Computed values

1. rhombohedral PdCuO₂ (space group R-3m): PBEsol density of states within about 0.2 eV of the Fermi energy 0.802 states/eV per atom, mean Fermi velocity ⟨vF⟩ 3.043 10⁵ m/s
2. cubic ZrFeRhGa (space group F-43m): PBEsol+SOC density of states within about 0.2 eV of the Fermi energy 0.168 states/eV per atom, mean Fermi velocity ⟨vF⟩ 2.788 10⁵ m/s
3. Mn4N3 (space group I4/mmm): vdW-DF2 density of states within about 0.2 eV of the Fermi energy 0.779 states/eV per atom, spin polarization near EF 5.84 %, max. atomic spin moment ms 2.221 Bohr magnetons
4. orthorhombic HfTiSi₄ (space group F222): r²SCAN density of states within about 0.2 eV of the Fermi energy 0.324 states/eV per atom
5. tetragonal Fe₂IrAl₃ (space group P4/mmm): vdW-DF2 density of states within about 0.2 eV of the Fermi energy 0.686 states/eV per atom, spin polarization near EF -63.95 %, max. atomic spin moment ms 0.587 Bohr magnetons
6. ZrRhAs (space group P4/nmm): OFR2 density of states within about 0.2 eV of the Fermi energy 0.775 states/eV per atom
7. tetragonal CaFeSb₂ (space group P4/nmm), at 3 GPa: PBEsol density of states within about 0.2 eV of the Fermi energy 0.681 states/eV per atom, max. atomic spin moment ms 1.454 Bohr magnetons, magnetocrystalline anisotropy energy density (positive for an easy axis) -0.354 MJ/m³, orbital magnetic moment of the most magnetic element 0.085 Bohr magnetons
8. monoclinic Sr₂SnRuO₆ (space group C2/m): LAK density of states within about 0.2 eV of the Fermi energy 0.400 states/eV per atom, spin polarization near EF -100 %, max. atomic spin moment ms 1.439 Bohr magnetons
9. cubic WRh₃ (space group Pm-3m): LDA density of states within about 0.2 eV of the Fermi energy 0.726 states/eV per atom, mean Fermi velocity ⟨vF⟩ 4.020 10⁵ m/s
10. tetragonal VCoGe₂ (space group P4/nmm): PBEsol density of states within about 0.2 eV of the Fermi energy 0.748 states/eV per atom
11. hexagonal Rb₄KNaAs₂ (space group P-6m2): LDA density of states within about 0.2 eV of the Fermi energy 0.568 states/eV per atom
12. orthorhombic TaAu₂Pd (space group Pmmn): vdW-DF density of states within about 0.2 eV of the Fermi energy 0.621 states/eV per atom
13. Ti2Nb2MoNi (space group P4mm), +3% biaxial strain in the (110) plane, other dimensions held: r²SCAN density of states within about 0.2 eV of the Fermi energy 1.037 states/eV per atom, strain energy per atom 29.11 meV atom⁻¹, average in-plane stress (tensile positive) 9.192 GPa
14. CsCrS2 (space group Immm): PBEsol density of states within about 0.2 eV of the Fermi energy 0.832 states/eV per atom, spin polarization near EF 55.72 %, max. atomic spin moment ms 0.350 Bohr magnetons
15. hexagonal TiZr₈ (space group P6/mmm): v2-sregTM density of states within about 0.2 eV of the Fermi energy 0.972 states/eV per atom
16. trigonal HfNbCSi (space group P-3m1): r²SCAN density of states within about 0.2 eV of the Fermi energy 0.371 states/eV per atom